Calculated properties

Within r2SCAN+D3(BJ), ordered Mo0.5W0.5S2 (No. 187) is found to have a unit cell dimension a of 3.169 angstrom, a unit-cell edge length c of 12.36 angstrom, a density ρ of 6.304 g/cc and an average distance from each atom to its closest neighbor of 2.403 angstrom. Within PBE, Al2N7Sc4Y (No. 160) is found to have a unit cell dimension a of 3.161 angstrom, a unit-cell edge length c of 53.88 angstrom, a density ρ of 4.495 g/cc, an average distance from each atom to its closest neighbor of 2.211 angstrom, a shortest bond length from Al to its first coordination sphere of 2.145 angstrom and a maximum first-shell Al–neighbour separation r_max of 2.148 angstrom.